Computed values

Sn on Ga's site with added H near the interface of amorphous Al2O3 on β-Ga2O3(-201) (0.5 Å into the β-Ga2O3 from interface 1) was studied in r2SCAN meta-GGA (remark: one site in one model; this method missed its lab check), where its O-H bond length (charge state +2) equals 0.997 Å, its harmonic O-H stretch wavenumber (charge state +2) equals 3058 cm-1, its anharmonic O-H stretch wavenumber (charge state +2) equals 2677 cm-1, its harmonic O-D stretch wavenumber (charge state +2) equals 2226 cm-1 and its anharmonic O-D stretch wavenumber (charge state +2) equals 2028 cm-1.
Within r2SCAN meta-GGA, the Si_2O≡Si• dangling bond with added OH, near the Al2O3/Si(001) interface (0.6 Å into the Si from interface 1, the upper (001) face of Si against Al2O3) (remark: one site in one model; this method missed its lab check) is found to have a O-H bond length (charge state 0) of 0.996 Å, a harmonic O-H stretch wavenumber (charge state 0) of 3049 cm-1, an anharmonic O-H stretch wavenumber (charge state 0) of 2655 cm-1, a harmonic O-D stretch wavenumber (charge state 0) of 2220 cm-1 and an anharmonic O-D stretch wavenumber (charge state 0) of 2014 cm-1.
an O vacancy with added 2 H near the interface of monoclinic HfO2(001) on amorphous SiO2 (5.9 Å into the monoclinic HfO2 from interface 1) was studied in r2SCAN meta-GGA (remark: one site in one model; its depth differs with its charge; this method missed its lab check), where its O-H bond length (charge state +2) equals 0.968 Å, its harmonic O-H stretch wavenumber (charge state +2) equals 3717 cm-1, its anharmonic O-H stretch wavenumber (charge state +2) equals 3546 cm-1, its harmonic O-D stretch wavenumber (charge state +2) equals 2706 cm-1 and its anharmonic O-D stretch wavenumber (charge state +2) equals 2614 cm-1.
the near-interfacial B_Si defect with H incorporated in HfO2-on-Si(001) (3.1 Å into the Si from interface 1, the upper (001) face of Si against HfO2) was studied in r2SCAN meta-GGA (remark: one site in one model; the passivant doesn't stay bonded at the defect; its depth differs with its charge; this method missed its lab check), where its O-H bond length (charge state 0) equals 0.978 Å, its harmonic O-H stretch wavenumber (charge state 0) equals 3476 cm-1, its anharmonic O-H stretch wavenumber (charge state 0) equals 3213 cm-1, its harmonic O-D stretch wavenumber (charge state 0) equals 2531 cm-1 and its anharmonic O-D stretch wavenumber (charge state 0) equals 2392 cm-1.